Crystal, System, Functional, Remark, Conductivity effective mass along a for the undoped host with rigid bands filled to the same electron concentration [m₀], m*_opt along b (rigid-band model of the undoped host at the same electron density) [m₀], "Optical effective mass along the c axis (undoped host, rigid bands, same electron concentration) [m₀]"
"MgZnO2 (Pmc21) with Si replacing 6.25% of the Zn atoms, i.e. 1.3×10²¹ Si atoms per cm³", "chemically ordered alloy, periodic neutral impurities, r2SCAN lattice of the undoped host, spin-orbit coupling neglected", HSE06 on r²SCAN geometries, this method missed its lab check, 0.567, 0.584, 0.574